DFT results

product complex of the vapor-phase ligand redistribution HfF4 + AlCl3 → HfClF3 + AlCl2F, multiplicity = 1; ωB97M-V//ωB97X-D3(BJ) (remark: not checked against measurements); H − H(separated reactants) at 298 K -152.3 kJ mol⁻¹
unimolecular decomposition of WF2(g) to WF(g) and F(g); CCSD(T)//ωB97X-D3(BJ) (remark: not checked against measurements; a ground state's spin is unsure); energy required to break the bond at T = 0 K 6.39 eV
diffusion of the pair of substitutional Ge and a vacancy on Si sites along the Σ5 (310)[001] symmetric tilt grain boundary in diamond-cubic Si, in the 0 charge state; DD-PBE0 (remark: not checked against measurements; its electronic state is unsure; not relaxed in its magnetic state); segregation energy relative to the same defect in bulk Si (negative = favorable) -1.63 eV
3C-SiC (F-43m) with Sb on 3.7% of the Si sites (1.8×10²¹ cm⁻³), periodic array of neutral dopants, at the undoped r2SCAN lattice, no spin-orbit coupling; LAK on r2SCAN geometries (remark: not checked against measurements); Fermi energy referenced to the CBM (RBA, dopant-free host, same electron density) 0.694 eV; D(EF) for rigid bands of the pure host at matched electron density 4.4e+21 per eV per cm³